DFT results

| Formula | Method | Remark | Result |
|---|---|---|---|
| NH₂ surface species on a RuAl(100) slab with aluminum termination | optB88-vdW//rev-vdW-DF2 | the same calculation in rev-vdW-DF2 missed its lab check | formation energy referenced to gas-phase NH₃ and H₂ -1.17 eV |
| Ru(OH) on Ru(0001) | r2SCAN+rVV10//rev-vdW-DF2 | the same calculation in rev-vdW-DF2 missed its lab check | energy of formation from Ru(s), H₂O(g) and H₂(g) 0.45 eV |